formula  system  method  remark  quadrupole coupling C_Q of ⁷¹Ga [MHz]  field-gradient asymmetry η
amorphous InGaZnO4 of low density (5.24 g/cm³)  Ga atom (bonded to 4 O at 1.82 to 1.88 Å) (the lower in coupling of 2 such), defect-free, quenched sample 7  DFT (r2SCAN)  such values missed their lab check; a learned potential made the glass  -12.4  0.80